Task: estimate the PET-OMAD-S (machine-learned potential) result for Ru2P2SeS in No. 4.
Answer: energy difference ΔE with respect to the P-1 arrangement having 36% dissimilar-atom pairs 4.301 meV per atom